Calculated properties

We ran GGA-PBEsol on a neutral Ag-on-Ru antisite defect (AgRu) in AgRuSn4 [Fmmm] (24 atoms per supercell) and found that its near-Fermi-level density of states (DOS, window half-width ≈ 0.4 eV) is 0.352 states/eV per atom.
We ran rVV10 on the neutral Se vacancy (VSe) (site 2 of 5) in Se5TaTe3W3 [P3m1] (48 atoms per supercell) (remark: doubtful: the cells may differ in a second way, such as a distortion that only some of them made, so their differences needn't come from the stated change) and found that its near-Fermi-level density of states (DOS, window half-width ≈ 0.4 eV) is 0.341 states/eV per atom.
When a Ge-on-Al substitution (GeAl) in AlNiTh [P31m] (site fraction 1/9) is calculated with HSE06 hybrid DFT, the near-Fermi-level density of states (DOS, window half-width ≈ 0.4 eV) is 0.407 states/eV per atom.
We ran HSE06 hybrid DFT on a Zn-on-Cu substitution (ZnCu) in Al2CuFeIr2Ti2 [P-4m2] (site fraction 1/4) and found that its near-Fermi-level density of states (DOS, window half-width ≈ 0.4 eV) is 0.235 states/eV per atom.
We ran SG4 on a Hf-on-Zr substitution (HfZr) in Ir5PZr [P4/mmm] (site fraction 1/4) and found that its near-Fermi-level density of states (DOS, window half-width ≈ 0.4 eV) is 0.606 states/eV per atom.
When Ta3TiVC5 [R3m] is calculated with BLYP, the near-Fermi-level density of states (DOS, window half-width ≈ 0.4 eV) is 0.367 states/eV per atom.
We ran HSE06 hybrid DFT on a Sn-on-Sb substitution (SnSb) in Mg2Pt5Sb [Pbam] (site fraction 1/4) and found that its near-Fermi-level density of states (DOS, window half-width ≈ 0.4 eV) is 0.254 states/eV per atom.
We ran r2SCAN+rVV10 on Al2CoFe [Pmma] and found that its near-Fermi-level density of states (DOS, window half-width ≈ 0.4 eV) is 0.586 states/eV per atom, its spin polarization ratio near the Fermi energy is -60.00 % and its largest on-site spin moment is 0.834 μ_B.
When C5MoTa2Zr2 [Imm2] is calculated with HSE12, the near-Fermi-level density of states (DOS, window half-width ≈ 0.4 eV) is 0.248 states/eV per atom.
We ran r2SCAN meta-GGA on a neutral Al-on-Nb antisite (site 4 of 5) in TiNb12Al3 [Pmmm] (32-atom cell) and found that its near-Fermi-level density of states (DOS, window half-width ≈ 0.4 eV) is 0.970 states/eV per atom.
When a neutral Rh-on-Te antisite defect (RhTe) (site 1 of 2) in La4PtRhTe2 [P2/m] (32 atoms per supercell) is calculated with r2SCAN meta-GGA, the near-Fermi-level density of states (DOS, window half-width ≈ 0.4 eV) is 0.605 states/eV per atom.
When the neutral Pt vacancy (VPt) in CaPPt [P-3m1] (54 atoms per supercell) is calculated with rev-vdW-DF2 (remark: doubtful), the near-Fermi-level density of states (DOS, window half-width ≈ 0.4 eV) is 0.499 states/eV per atom.
We ran r2SCAN meta-GGA on a Ta-on-Ti substitution (TaTi) (site 1 of 2) in AlC2SiTi4 [P-6m2] (site fraction 1/16) and found that its near-Fermi-level density of states (DOS, window half-width ≈ 0.4 eV) is 0.376 states/eV per atom.
We ran GGA-PBEsol on YHf5In8 [Cm] (middle pair) and found that its near-Fermi-level density of states (DOS, window half-width ≈ 0.4 eV) is 0.687 states/eV per atom.
We ran BLYP on the neutral Cd vacancy (VCd) (site 3 of 3) in Cd6CuInO8 [P-42m] (32 atoms per supercell) and found that its near-Fermi-level density of states (DOS, window half-width ≈ 0.4 eV) is 0.239 states/eV per atom, its spin polarization ratio near the Fermi energy is -53.42 %, its net spin magnetic moment per cell is 2.088 μ_B and its largest on-site spin moment is 0.536 μ_B.
When the neutral Y vacancy (VY) (next to 6 Al and 1 Pt) in Al3PtY4 [Pmm2] (32 atoms per supercell) is calculated with HSE06 hybrid DFT, the near-Fermi-level density of states (DOS, window half-width ≈ 0.4 eV) is 0.609 states/eV per atom.